Computed values

CuInPI (space group I2₁2₁2₁), (100) biaxial strain, ε_∥ = +3%, ε_⊥ = 0; PET-OMat-S (machine-learned potential); energy relative to the unstrained cell 11.61 meV/atom; mean in-plane stress, positive in tension 2.037 GPa
alpha-MnTe, (0001) biaxial strain, ε_∥ = -3%, ε_⊥ = 0; PET-OMat-S (machine-learned potential) (remark: doubtful: it relaxed to a cell whose proportions differ from the given one's by over 8%); energy relative to the unstrained cell 12.60 meV/atom; mean in-plane stress, positive in tension -2.931 GPa
Rb2MnF6 (space group Fm-3m), +0.8% biaxial strain in the (111) plane; PET-OMat-S+D3(BJ) (machine-learned potential); energy relative to the unstrained cell 0.191 meV/atom; mean in-plane stress, positive in tension 0.222 GPa
GeSi₅N₈ (space group Pm), -0.75% [001] uniaxial strain; DFT-PBE; energy relative to the unstrained cell 0.595 meV/atom; uniaxial stress, positive in tension -2.214 GPa
BiSb3Te6 (space group R3m), -1% biaxial strain in the (0001) plane; PBE+D3(BJ); energy relative to the unstrained cell 1.461 meV/atom; mean in-plane stress, positive in tension -0.733 GPa
GeSi₉ (space group R3m), +1.6% strain along [0001], no Poisson relaxation; DFT-PBEsol; energy relative to the unstrained cell 3.109 meV/atom; uniaxial stress, positive in tension 2.997 GPa
Ta₂Nb₂MoC₅ (tantalum niobium molybdenum carbide) (space group R3̄m), +3% (0001) biaxial strain; PET-MAD-S 1.6 (machine-learned potential); energy relative to the unstrained cell 24.04 meV/atom; mean in-plane stress, positive in tension 12.76 GPa
InBAlN3 (space group P21), -3.6% uniaxial strain along [010], other dimensions held; DFT-PBEsol; energy relative to the unstrained cell 15.78 meV/atom; uniaxial stress, positive in tension -14.11 GPa
Hf₂CN (space group R3̄m), +1.5% [0001] uniaxial strain; SevenNet-l3i5 (machine-learned potential); energy relative to the unstrained cell 2.750 meV/atom; uniaxial stress, positive in tension 4.856 GPa
rutile GeO₂, +1.6% strain along [100], no Poisson relaxation; DFT-PBEsol; energy relative to the unstrained cell 1.838 meV/atom; uniaxial stress, positive in tension 4.497 GPa
Cs₂PbCdBr₆ (cesium lead cadmium bromide) (space group Pmm2), +2.4% [010] uniaxial strain; DFT (LDA); energy relative to the unstrained cell 2.809 meV/atom; uniaxial stress, positive in tension 1.114 GPa
WTeMo₂O₁₂ (space group I4mm), (001) biaxial strain, ε_∥ = +3%, ε_⊥ = 0; SevenNet-l3i5 (machine-learned potential); energy relative to the unstrained cell 37.34 meV/atom; mean in-plane stress, positive in tension 12.91 GPa
KCd₄P₃ (potassium cadmium phosphide) (space group R3̄m), +3% (0001) biaxial strain; PBEsol+D3(BJ); energy relative to the unstrained cell 14.28 meV/atom; mean in-plane stress, positive in tension 3.188 GPa
Au-Cu-Sn compound AuCuSn₂ (space group P3̄m1), -1.5% (0001) biaxial strain; PET-OMat-S (machine-learned potential); energy relative to the unstrained cell 3.044 meV/atom; mean in-plane stress, positive in tension -1.524 GPa
WMoO₆ (tungsten molybdenum oxide) (space group P2₁/m), +3% [001] uniaxial strain; DFT-PBE; energy relative to the unstrained cell 4.299 meV/atom; uniaxial stress, positive in tension 3.263 GPa
In₃GaSe₄ (indium gallium selenide) (space group P3m1), +2.4% strain along [11̄00], no Poisson relaxation; PBE+D3(BJ); energy relative to the unstrained cell 3.290 meV/atom; uniaxial stress, positive in tension 1.533 GPa
TlBiMo₂O₆ (thallium bismuth molybdenum oxide) (space group Pmm2), (100) biaxial strain, ε_∥ = +3%, ε_⊥ = 0; rev-vdW-DF2 (remark: doubtful); energy relative to the unstrained cell 26.66 meV/atom
RbKCl₂ (rubidium potassium chloride) (space group P4/mmm), +1.5% [100] uniaxial strain; DFT-PBE; energy relative to the unstrained cell 0.432 meV/atom; uniaxial stress, positive in tension 0.263 GPa
ZrTiSn₂S₈ (zirconium titanium tin sulfide), two-dimensional crystal, ε_biax = -1.5% in plane; DFT (LDA); energy relative to the unstrained cell 4.980 meV/atom; mean in-plane stress, positive in tension -1.507 N/m
InGa₃Al₂N₆ (indium gallium aluminum nitride) (space group Cm), +1.5% (010) biaxial strain; DFT-PBEsol; energy relative to the unstrained cell 5.767 meV/atom; mean in-plane stress, positive in tension 5.369 GPa
NbTi₃O₈ (niobium titanium oxide) (space group Immm), -1.5% (001) biaxial strain; DFT-PBEsol; energy relative to the unstrained cell 9.555 meV/atom; mean in-plane stress, positive in tension -9.477 GPa
ZrSi2O6 (space group C222), +1.5% shear strain between [001] and [100]; DFT-PBE; energy relative to the unstrained cell 0.208 meV/atom; shear stress 0.279 GPa
TaWMo₂Se₈ (tantalum tungsten molybdenum selenide) (space group Cm), +1.5% [010] uniaxial strain; DFT (LDA); energy relative to the unstrained cell 2.401 meV/atom; uniaxial stress, positive in tension 2.512 GPa
Hf2ZrTiSe8 (space group P-3m1), +2.4% biaxial strain in the (0001) plane, other dimensions held; r2SCAN+D3(BJ); energy relative to the unstrained cell 12.07 meV/atom; mean in-plane stress, positive in tension 3.252 GPa